Computed values

crystal	space group	system	theory	result
zinc blende magnesium telluride	-	+0.8% uniaxial strain along [001]	GGA-PBEsol	E_strained − E_unstrained 0.135 meV per atom; uniaxial stress (+ tensile, − compressive) 0.164 GPa
ordered In0.2Ga0.8P0.8Sb0.2	R3m	+6.75% shear strain between [11-20] and [1-100]	GGA-PBEsol	E_strained − E_unstrained 13.44 meV per atom; τ 2.882 GPa